When HfSi2C3 (P3m1) is calculated with MACE-MPA-0 (machine-learned potential), the V/N is 12.5 Å3/atom. When HfTi2Si6 (C222) is calculated with MS1, the V/N is 14.8 Å3/atom.